DFT results

Calculations on the (10-11) surface plane of rhombohedral Sr6Rh5O15 [R32, rhombohedral] (outermost layer O, subsurface SrRh, from the bulk band edges) with DFT (r2SCAN) yield a conduction band minimum below the vacuum level of 3.41 eV.
With hybrid DFT (HSE06), we obtain for the (011) surface of BaCuO2(O2) [P-1] (ending in BaO over O, from the bulk band edges) a valence band maximum below the vacuum level of 5.58 eV.
With r²SCAN+U, we obtain for the (110) surface plane of monoclinic Ga2AlVO6 [C2/c, monoclinic] (outermost layer O, subsurface V, from the bulk band edges) a conduction band minimum below the vacuum level of 4.03 eV.
Calculations on S at the As position (S_As) in monoclinic GeSi2As3 [C2/m, monoclinic] (Wyckoff position 4i (0.33, 0, 0.33), at the chemical potential limit that most favours the defect) with r²SCAN+rVV10 with HSE06 band edges yield a midgap formation energy of 1.14 eV.
Calculations on interstitial H in In3GaO6 [Ia-3] (in the growth that favours it most) with r²SCAN with HSE06 band edges yield a midgap formation energy of -0.38 eV.
Calculations on S at the O position (S_O) in cotunnite hafnium oxide [Pnma, orthorhombic] (4c site (0.48, 0.25, 0.84)) with r²SCAN with HSE06 band edges (remark: further charges may be stable) yield a transition level (+4/+2) above E_v of 1.17 eV, a transition level (+4/+2) below E_c of 3.81 eV, a transition level (+2/0) above E_v of 1.46 eV and a transition level (+2/0) below E_c of 3.52 eV.
Calculations on Co at the Zn position (Co_Zn) in triclinic ordered AgCd0.5Zn1.5GaS4 [P1, triclinic] (under growth conditions most conducive to the defect, on the 1a site at (0.99, 0.5, 0.76)) with r²SCAN with HSE06 band edges yield a defect formation energy ΔH_D,q (q = +1, E_F = E_V) of -0.31 eV, a defect formation energy ΔH_D,q (q = 0, E_F = E_V) of -0.01 eV and a defect formation energy ΔH_D,q (q = -1, E_F = E_V) of 2.46 eV.
Calculations on the (210) surface of MgTe [F-43m] (ending in half a plane of Mg over Te) with r²SCAN+rVV10 yield an average surface energy of the two slab faces of 0.62 J/m², an occupied surface-state level above the bulk VBM of 0.39 eV and an average tensile surface stress (τ_11 + τ_22)/2 of 0.5 N/m.
With r²SCAN+rVV10, we obtain for the (0001) surface plane of trigonal Mg2Ga2Se5 [P-3m1, trigonal] (outermost layer Se, subsurface Ga) a surface energy per unit area of 0.13 J/m².
Calculations on the (011) surface plane of triclinic UTe4Br5 [P-1, triclinic] (outermost layer Te, subsurface Te, Te (out of Te2Br), Te, Te, TeBr (out of Te2Br), TeBr, Te and 2 Br, from the bulk band edges) with r²SCAN+rVV10 yield a conduction band minimum below the vacuum level of 4.10 eV.
With r²SCAN+rVV10, we obtain for trigonal Bi4GeTe7 [P-3m1, trigonal] an atomic volume of 33.5 Å³ per atom.
With r²SCAN with HSE06 band edges, we obtain for antisite P on the Ga sublattice (P_Ga) in cubic ordered Ga0.875Al0.125P [F-43m, cubic] (under growth conditions most conducive to the defect, on the 4a site at (0, 0, 0)) a midgap formation energy of 1.79 eV.
Calculations on a dilute Hf impurity in cubic ordered Zr0.125Ti0.875N [Fm-3m, cubic] with DFT (r2SCAN) (remark: it replaces Zr) yield a solution energy at the solubility limit of -0.10 eV and a volume change of the host lattice of -0.8 Å³ per solute atom.
With DFT (r2SCAN), we obtain for the (10-1) surface of HP2-SiS2 [P21/c] (ending in Si over 4 S, from the bulk band edges) a conduction band minimum below the vacuum level of 4.02 eV.
With DFT (r2SCAN), we obtain for the (11-20) surface plane of rhombohedral Cr5Al8 [R3m, rhombohedral] (outermost layer Al, subsurface Cr2Al3) a change in distance of the outermost Al atoms from the slab midplane on relaxation of -0.07 Å.
Calculations on a dilute Fe impurity in B2 nickel monoaluminide with DFT (r2SCAN) (remark: it replaces Ni; with a chemical potential of -0.83 eV for the replaced atom) yield a solution energy relative to the elemental solute of 0.12 eV.
Calculations on tetragonal Tl2HfI5Br [I4mm, tetragonal] with r²SCAN+rVV10 yield an exfoliation energy of 18.8 meV Å⁻², an E_exfoliation of 134 meV atom⁻¹, an exfoliation energy of the unrelaxed monolayer of 25.3 meV Å⁻², a vacuum level difference between the two sides of the monolayer of 1.14 eV and a layer thickness between outermost atomic planes of 5.40 Å.
With r²SCAN+rVV10, we obtain for monoclinic Ba4PdN [C2/m, monoclinic] a ΔE_f of -0.47 eV/atom.
With hybrid DFT (HSE06), we obtain for a La interstitial (La_i) in triclinic La4Zr3O12 [P1, triclinic] an acceptor level (0/-1) above E_v of 4.84 eV, an acceptor level (0/-1) below E_c of 0.63 eV, a double acceptor level (-1/-2) above E_v of 5.10 eV, a double acceptor level (-1/-2) below E_c of 0.37 eV, a triple acceptor level (-2/-3) above E_v of 5.25 eV and a triple acceptor level (-2/-3) below E_c of 0.23 eV.
Calculations on triclinic barium hexafluoroantimonate (BaSb2F12) [P-1, triclinic] with r²SCAN+rVV10 yield a ΔE_f of -2.94 eV/atom.
Calculations on Ga on In's site in InGaO3 [R-3] with r²SCAN with HSE06 band edges yield an emission linewidth at 300 K for electron capture by the +1 charge state of 0.68 eV.
Calculations on a S interstitial (S_i) in monoclinic KHfS2F [P21/m, monoclinic] with r²SCAN with HSE06 band edges yield a number of singly occupied orbitals in the +2 charge state of 0.00, a number of singly occupied orbitals in the 0 charge state of 0.00, a number of singly occupied orbitals in the -1 charge state of 1 and a number of singly occupied orbitals in the -2 charge state of 0.00.
Calculations on C at the N position adjacent to C at the N position (C_N–C_N) in aluminum nitride (AlN) with DFT (r2SCAN) yield a pairing energy (C_N^• + C_N^• -> (C_N–C_N)^••, isolated defects minus complex) of 1.62 eV, a pairing energy (C_N^× + C_N^× -> (C_N–C_N)^×, isolated defects minus complex) of 0.51 eV, a pairing energy (C_N′ + C_N^× -> (C_N–C_N)′, isolated defects minus complex) of 0.51 eV and a pairing energy (C_N′ + C_N′ -> (C_N–C_N)′′, isolated defects minus complex) of -0.57 eV.
With r²SCAN+U, we obtain for the (001) surface of La2NiO4 [P42/ncm] (ending in 2 O over 2 La, from the bulk band edges) a conduction band minimum below the vacuum level of 1.02 eV.
With r²SCAN with HSE06 band edges, we obtain for a Sc vacancy (V_Sc) in orthorhombic SrCuScS3 [Cmcm, orthorhombic] (in the growth limit that most favours this defect) a midgap formation energy of 0.98 eV.
With DFT (r2SCAN), we obtain for a random alloy of Y0.762Hf0.238NiAl [P-62m] a mean Y–Ni NN distance of 2.85 Å, a mean Y–Al NN distance of 3.12 Å, a mean Hf–Ni NN distance of 2.74 Å and a mean Hf–Al NN distance of 3.05 Å.
With hybrid DFT (HSE06), we obtain for the (111) surface of Hf3SiO8 [P-43m] (ending in O over 3 O and Hf3Si, from the bulk band edges) a conduction band minimum below the vacuum level of 1.89 eV.
With r²SCAN with HSE06 band edges, we obtain for Si at the Ge position (Si_Ge) in quartz-type germanium dioxide (in the growth limit that most favours this defect) a midgap formation energy of -0.03 eV.
With RPA+ on r²SCAN's orbitals, we obtain for Cl migration by the interstitial mechanism in GaSb (zinc-blende, charge -1) (remark: not checked against measurements) a migration energy E_m for 3D transport of 1.09 eV.
With DFT (r2SCAN), we obtain for the (010) surface plane of orthorhombic LiSrBS3 [Pnma, orthorhombic] (outermost layer a half-occupied layer of Li, subsurface S, from the bulk band edges) a conduction band minimum below the vacuum level of 2.84 eV.
Calculations on the (001) surface plane of tetragonal NaNdO2 [I41/amd, tetragonal] (outermost layer O, subsurface NaNd, from the bulk band edges) with hybrid DFT (HSE06) (remark: 4f levels left out) yield a conduction band minimum below the vacuum level of 0.05 eV.
Calculations on the (311) surface plane of monoclinic Nd2HgO4 [C2/m, monoclinic] (outermost layer 0.5 O (out of NdO), subsurface a half-occupied layer of Hg, O, NdO0.5 (out of NdO) and NdO, from the bulk band edges) with hybrid DFT (HSE06) (remark: 4f levels left out) yield a conduction band minimum below the vacuum level of 2.63 eV.